Simulation summary

## unpassivated In₀.₅Ga₀.₅As(110) surface, etch step *Ga + *AsH2 + HCl(g) → *Ga-Cl + AsH3(g) (HCl turning AsH2 into AsH3, with its Cl going to Ga; once the site has reacted with 2 HCl), cell area 1.46 nm²
r2SCAN+rVV10 results
remark: not checked against measurements; the alloy is an ordered stand-in
E_ads of the reactant (negative if bound): -0.58 eV
ΣE(isolated products) − ΣE(isolated reactants): -0.54 eV
reaction energy ΔEr (free reactants to adsorbed products, desorption excluded): -0.15 eV

## hydroxylated (101) face of α-cristobalite (SiO₂) bearing 4.9 Q³ silanols per nm², etch step (*O)3SiF + H2O(g) → (*O)2SiF(OH) + *OH (H2O breaking the Si-O back bond; biaxially strained by +2%), cell area 1.70 nm²
rev-vdW-DF2//r2SCAN+rVV10 results
remark: not checked against measurements
E_ads of the reactant (negative if bound): -0.66 eV
reaction energy ΔEr (product relative to isolated reactants): 0.35 eV
reaction energy at the most favourable site found (product relative to separated reactants): -0.10 eV

## otherwise H-covered Si(001)-2×1 with rebonded SB steps, reaction Si2Cl6(g) → SiCl3* + SiCl3* (dissociative adsorption) at two neighbouring rebonded atoms at a step's foot (bare Si and bare Si), 4.73 nm² cell
RPBE//r2SCAN+rVV10 results
remark: not checked against measurements
reactant adsorption energy (negative if bound): 0.05 eV
ΔE_rxn from the separated reactants to the product: -1.62 eV

## Ge(100)-(2×1), with one H on each dimer atom, reaction Ge-H* + Ti(OiPr)4 → Ge-OiPr* + TiH(OiPr)3 (ligand's swap with surface hydrogen), 1.28 nm² cell
RPBE//r2SCAN+rVV10 results
remark: not checked against measurements
reactant adsorption energy (negative if bound): 0.51 eV
energy change on going from the separated reactants to the separated products: 1.25 eV
energy of the separated products relative to the separated reactants, at the best site found: 1.35 eV
E(adsorbed products) − E(separated reactants), before desorption: 2.40 eV
E_des (product): -1.15 eV

## amorphous Si₃N₄ slab bearing 4.3 NH₂ and 4.3 NH per square nanometer of surface, etch step (*N)SiF3 + HF(g) → *NH + SiF4(g) (HF breaking the last Si-N back bond; once the site has reacted with 2 HF), Si site, reactant r(Si-F) = 1.58, 1.58, 1.58 Å and r(Si-N) = 1.67 Å, rupture of the 1.67 Å bond, A_cell = 1.16 nm²
RPBE//r2SCAN+rVV10 results
remark: not checked against measurements; one patch of a glass that a learned potential made; one site of one small amorphous model; the surface is metastable, as it has a lower form
E_ads of the reactant (negative if bound): -0.48 eV

## F-covered monoclinic HfO₂(-111), 18.3 F atoms/nm², ligand transfer F* + CF3COOH → CF3COO* + HF, which hands CF3COO to a top Hf atom (originally bonded to 5 F and 3 O), 1.31 nm² supercell
HSE06-D3(BJ)//r2SCAN+rVV10 results
remark: not checked against measurements; the starting site has a lower form; the surface is metastable, as it has a lower form
reactant adsorption energy before reaction (negative means binding): -1.17 eV

## bare (111)B face of InAs reconstructed with 2×2 periodicity, reaction Zn(CH3)2(g) → ZnCH3* + CH3* (dissociative adsorption) at two atoms of one trimer (bare As and bare As), 1.92 nm² supercell
rev-vdW-DF2//r2SCAN+rVV10 results
remark: not checked against measurements
reactant adsorption energy (negative if bound): -0.38 eV

## diamond(111), with one H on each top C atom, etch step (*C)3CH + NF2(g) → (*C)3C• + NHF2(g) (NF2• taking H), 0.88 nm² cell
HSE06-D3(BJ)//r2SCAN+rVV10 with a ωB97M-V cluster correction results
remark: not checked against measurements; a state is metallic, and so sensitive to the k-mesh; its electronic state is in doubt
E_ads of the reactant (negative if bound): -0.10 eV

## clean Y₂O₃(111) slab with the bixbyite structure, ligand transfer O* + SO2Cl2 → O-SO2Cl* + Cl*, which hands Cl to a top Y atom (originally bonded to 5 O), 1.94 nm² supercell
r2SCAN+rVV10 results
remark: not checked against measurements
reactant adsorption energy before reaction (negative means binding): -1.13 eV
ΔE from the separated reactants to the product: -2.40 eV

## hydroxylated α-phase Al₂O₃(0001) at 15.3 bridging OH per nm², reaction O-SiHCl2* + H2O → O-SiHCl(OH)* + HCl (co-reactant's ligand exchange; following O-H* + SiHCl3 → O-SiHCl2* + HCl; the grafted Si is bonded to one O of the surface), cell area 1.37 nm²
RPBE//r2SCAN+rVV10 results
remark: not checked against measurements
E_ads before reaction (negative = bound): -0.24 eV
final-state energy with the by-product desorbed, referenced to the isolated reactants: -0.05 eV
E(separated products) − E(separated reactants) at the best site found: -0.17 eV
energy of reaction with all products still adsorbed, relative to the isolated reactants: -0.01 eV
energy cost of releasing the product molecule from the surface into the gas phase: -0.04 eV

## unpassivated clean GaAs(110) surface, reaction AsH3(g) → AsH2* + H* (dissociative adsorption; AsH2 goes to the Ga atom and H to the N atom) at two bonded surface atoms (bare Ga and bare N), 1.35 nm² supercell
r2SCAN+rVV10 results
remark: not checked against measurements
reactant adsorption energy (negative if bound): -0.68 eV
ΔE_rxn from the separated reactants to the product: -1.80 eV

## GaAs (110) surface, otherwise clean, reaction PH3(g) + Cl* → PH2* + HCl(g) (exchange with a surface group; the molecule's H atom bonds to the surface group's Cl atom, and the rest of the molecule stays on the surface) at a surface Ga atom, next to an H-covered As atom, in-plane cell area 1.35 nm²
ωB97M-V//r2SCAN+rVV10 results
remark: not checked against measurements
reactant adsorption energy (negative if bound): -1.03 eV
energy change on going from the separated reactants to the separated products: 1.09 eV
E(adsorbed products) − E(separated reactants), before desorption: 0.78 eV
E_des (product): 0.31 eV